DFT (r2SCAN) run on PrNiB₄ (I4/mmm) finished: L* (CIELAB colour) = 73, CIE a* = 2, b* value = 7, C*ab = 7
DFT (r2SCAN) run on Sc₃OsC₃ (Cmcm) finished: L* (CIELAB colour) = 67, CIE a* = 1, b* value = -3, C*ab = 4